## amorphous In-Ga-Zn oxide (In:Ga:Zn = 5:1:3), O atom (bonded to 3 In; 2.90 Å from the defect) at interstitial H (charge +1; as a hydroxyl; nearest metals Zn at 2.4 Å, In at 2.7 Å, In at 2.9 Å, In at 2.9 Å and In at 2.9 Å)
HSE06 on r2SCAN geometries results
remark: such values missed their lab check; a learned potential made the glass; includes a lasting rearrangement of the glass
quadrupole coupling C_Q of ¹⁷O: 6.09 MHz

## monoclinic hafnium dioxide, point defect Au(Hf), in the q = -1 charge state
DFT (r2SCAN) results
remark: such values missed their lab check
initial-state O 1s binding-energy shift from the perfect crystal (mean over 2 atoms 2.0 Å from the defect's centre, the 3rd highest in value of 3 sorts there): 0.48 eV
initial-state O 1s binding-energy shift from the perfect crystal (one atom 2.0 Å from the defect's centre, the 2nd highest in value of 3 sorts there): 0.59 eV
initial-state O 1s binding-energy shift from the perfect crystal (one atom 2.0 Å from the defect's centre, the highest in value of 3 sorts there): 0.76 eV
initial-state O 1s binding-energy shift from the perfect crystal (one atom 2.9 Å from the defect's centre): -0.89 eV
initial-state O 1s binding-energy shift from the perfect crystal (one atom 3.0 Å from the defect's centre, the 3rd highest in value of 3 sorts there): -0.96 eV
initial-state O 1s binding-energy shift from the perfect crystal (one atom 3.0 Å from the defect's centre, the 2nd highest in value of 3 sorts there): -0.78 eV

## HfSiO4 (space group I41/amd), As on Hf's site, with the pure elements as reservoirs
rev-vdW-DF2 with HSE06 band edges results
remark: not checked against measurements
formation energy with Fermi level in mid gap: 8.59 eV
most stable charge with Fermi level in mid gap: -1 e

## Si(111), with one H on each top Si atom, reaction Si-H* + SiH3(NiPr2) → Si-SiH3* + HNiPr2 (ligand exchange on a hydrogen-ended surface), 1.15 nm² cell
RPBE//r2SCAN+rVV10 results
remark: not checked against measurements
adsorption energy before reaction (negative if bound): 0.35 eV
reaction energy (from the separated reactants to the separated products): -0.07 eV
reaction energy (from the separated reactants to the adsorbed products, before desorption): 0.29 eV
desorption energy of the gaseous product: -0.36 eV

## amorphous In-Zn oxide (In:Zn = 2:1), O atom (bonded to 2 In and 1 Zn; 3.89 Å from the defect) at an O vacancy holding one H (charge +1; as H on metal; the missing O was bonded to 3 In; nearest metals In at 2.0 Å, In at 2.1 Å, In at 2.8 Å, In at 3.3 Å and In at 3.7 Å)
DFT (r2SCAN) results
remark: such values missed their lab check; a learned potential made the glass
quadrupole coupling C_Q of ¹⁷O: -3.52 MHz
field-gradient asymmetry η: 0.55

## (0001)-oriented ruthenium with 7.9 × 10¹⁴ chlorine atoms/cm² added to its bare surface, recoil ejection of Cl from the surface, PKA: outermost Cl with 3 Cl–Ru bonds to the surface, direction: outward normal, cell: 0.76 nm², temperature: 0 K
RPBE on r2SCAN geometries results
remark: the same calculation in r2SCAN missed its lab check on differences between elements' cohesive energies
frozen-atom removal energy (to take neutral Cl far away with every atom frozen): 2.69 eV

## substrate-free (001) film of beta-Ga₂O₃ (C2/m) made up of 2 cationic layers, indices based on a 12.2 × 3.0 × 5.8 Å unit cell, bare surfaces
r2SCAN+rVV10 results
remark: this method missed its lab check; the film left that phase as it relaxed, and what it became depends on the search
change from the bulk in the spacing between cation layers 1 and 2 (counted from the surface, mean of both faces): 9.5 %

## SiClF* → SiF* + Cl* step on ruthenium/silicon-terminated CsCl-type RuSi(110)
optB88-vdW//rev-vdW-DF2 results
remark: the same calculation in rev-vdW-DF2 missed its lab check
activation barrier from the adsorbed reactant: 0.64 eV

## gaseous AlF3(py), name: trifluoro(pyridine)aluminium
PBE0-D3(BJ)//ωB97X-D3(BJ) results
remark: not checked against measurements
vertical ionization energy: 10.97 eV
adiabatic ionization energy: 10.57 eV
vertical electron affinity: 0.74 eV
adiabatic electron affinity: 1.21 eV
anion vertical detachment energy: 1.54 eV

## HCHO(ads) → HCO(ads) + H(ads) on Si-terminated NbSi₂(101̄2)
optB88-vdW//rev-vdW-DF2 results
remark: the same calculation in rev-vdW-DF2 missed its lab check; the surface itself rearranges
activation barrier from the adsorbed reactant: 1.20 eV
energy of the transition state relative to the gas-phase reactant: -0.78 eV

## HF + SiH(OH)(GeH₃)₂ → SiHF(OH)(GeH₃) + GeH₄ (in water), 1 M undissociated species in pure water, implicit solvent only
r2SCAN-D4/SMD//B3LYP-D4 results
remark: checked against only a few measurements; the continuum hydrates HF too weakly
Gibbs energy of reaction at 25 °C: -126.0 kJ/mol

## gaseous acetone, C atom (bonded to 3 H and C; one of 2 alike), molecule in isolation
RPBE ΔSCF on r2SCAN+rVV10 geometries results
core-level C 1s binding energy (from the vacuum level, calibrated to one measured line): 291.06 eV
core-level C 1s binding-energy shift (relative to C bonded to 4 H in gaseous CH4): 0.22 eV

## amorphous InGaZnO₄ generated with a cooling rate of 3 K/ps, O atom (bonded to 2 In, 1 Ga and 1 Zn; 3.90 Å from the defect) at an O vacancy holding one H (charge -1; as H on metal; the missing O was bonded to 2 In, 1 Ga and 1 Zn; nearest metals In at 1.3 Å, In at 2.1 Å, Ga at 2.3 Å, Zn at 2.7 Å and Ga at 3.4 Å)
DFT (r2SCAN) results
remark: not checked against measurements; a learned potential made the glass; metals trap two of the electrons, and in HSE06 such forms are almost never as stable as charge +1; without the cell's charged background, about 0.2 eV higher per unit of positive charge; with the core hole its sign may differ
initial-state O 1s binding-energy shift (relative to its element's mean in the defect-free film): -0.06 eV
initial-state O 1s binding-energy shift (relative to the same atom without the defect): 0.51 eV

## Al diffusion along the Σ5(310)[001] STGB in fcc Cu
DFT (PBEsol) results
remark: the same calculation in r2SCAN missed its lab check
activation energy including any defect formation (along [001]): 0.94 eV

## reaction SiBr3Cl* → SiBr2Cl* + Br* on Si-terminated ZrSi2(021) (axes c < a < b)
rev-vdW-DF2 results
remark: this method missed its lab check
activation barrier from the adsorbed reactant: 0.11 eV
energy of the transition state relative to the gas-phase reactant: -0.37 eV

## zinc-blende gallium(III) arsenide, point defect Pdᵢ
DD-RSH-CAM results
remark: this charge state isn't settled
distance from the Pd atom to its nearest neighbour, As (charge +1): 2.47 Å

## orthorhombic molybdenum diiodide (space group Cmce, #64)
RPBE//rev-vdW-DF2 results
remark: not checked against measurements
harmonic enthalpy of formation at 298 K (from solid Mo and I2 gas at 1 bar): -0.375 eV/atom

## LaScO₃ perovskite, Pnma, fully optimized at zero pressure
r2SCAN+rVV10 results
remark: not checked against measurements
mean bond length of La: 2.518 Å
effective coordination number of La: 6.6
mean bond length of Sc: 2.098 Å
effective coordination number of Sc: 6

## a-InGaZnO (In:Ga:Zn = 1:2:1), In atom (bonded to 6 O; 3.13 Å from the defect) at interstitial H (charge -1; as H on metal; nearest metals Zn at 1.6 Å, Ga at 1.8 Å, In at 3.1 Å, Ga at 3.2 Å and Ga at 3.2 Å)
DFT (r2SCAN) results
remark: such values missed their lab check, which had only other elements; a learned potential made the glass; usually not the lowest form at this charge
quadrupole coupling C_Q of ¹¹⁵In: 306 MHz
field-gradient asymmetry η: 0.74

## polar orthorhombic ZrO₂ whose cation sites are 6.25% Y and 3.12% Ge, with 1.56% of the O sites vacant to compensate, mechanically free, single Zr₂₉Y₂GeO₆₃ SQS, monodomain, long axis as 1, polarization as 3, sign of P taken from the fluorite reference
DFT (PBEsol) results
remark: not checked against measurements
piezoelectric constant d31: -1.1 pm/V
piezoelectric constant d32: -3.2 pm/V
piezoelectric constant d15: 0.2 pm/V
piezoelectric constant d24: 13.4 pm/V

## In-Ga-O in the amorphous phase (In:Ga at. ratio 2:1), Ga atom (bonded to 5 O; 3.32 Å from the defect) at an O vacancy (charge +2; the missing O was bonded to 3 In and 1 Ga; nearest metals Ga at 2.1 Å, In at 2.2 Å, In at 2.6 Å, In at 2.6 Å and Ga at 3.3 Å)
HSE06 on r2SCAN geometries results
remark: such values missed their lab check; a learned potential made the glass
quadrupole coupling C_Q of ⁷¹Ga: -9.7 MHz

## clean Si0.75Ge0.25(001)-2×1, strained to the lattice of Si (−1.0%), reaction GeH4(g) → GeH3* + H* (dissociative adsorption; GeH3 goes to the Ge atom and H to the Si atom) at the two atoms of one dimer (bare Si and bare Ge), 2.36 nm² cell
transition-state theory on HSE06-D3(BJ)//r2SCAN+rVV10 results
remark: r2SCAN+rVV10 missed its lab check on barriers; one random arrangement of the alloy; other bonds change too
log10 of the rate of crossing the barrier in s⁻¹ (from the gas at 1 Torr, per free site, 400 °C): 3.7
log10 of the rate of crossing the barrier in s⁻¹ (from the gas at 1 Torr, per free site, 600 °C): 3.7
log10 of the rate of crossing the barrier in s⁻¹ (from the gas at 1 Torr, per free site, 800 °C): 3.7
log10 of the rate of crossing the barrier in s⁻¹ (from the gas at 1 Torr, per free site, 1000 °C): 3.7
log10 of the rate constant of crossing the barrier in s⁻¹ (from the adsorbed state, 400 °C): 9.3
log10 of the rate constant of crossing the barrier in s⁻¹ (from the adsorbed state, 600 °C): 10.0

## Ge–Ba pair (neutral atoms, isolated), lowest-lying state found, central collision (b = 0), energy in the centre-of-mass frame
scalar-relativistic PBE0 results
remark: not checked against measurements
distance of closest approach (at 1 eV): 2.125 Å
distance of closest approach (at 3 eV): 1.982 Å
distance of closest approach (at 10 eV): 1.748 Å
distance of closest approach (at 30 eV): 1.488 Å
distance of closest approach (at 100 eV): 1.179 Å
distance of closest approach (at 300 eV): 0.912 Å

## c-indium sesquioxide, point defect Alᵢ, defects of charge +3 at 1 × 10²⁰ cm⁻³, no scattering by free electrons or holes
PBEsol (partly with r2SCAN force constants) + T-matrix and Boltzmann transport results
remark: the same calculation in r2SCAN missed its lab check on dopants that give free carriers; the defect's scattering is probably a little low
lattice thermal conductivity at 300 K (free paths limited by boundaries to 20 nm): 2.80 W/(m K)
lattice thermal conductivity at 300 K (free paths limited by boundaries to 100 nm): 4.02 W/(m K)
lattice thermal conductivity at 300 K (free paths limited by boundaries to 1000 nm): 6.28 W/(m K)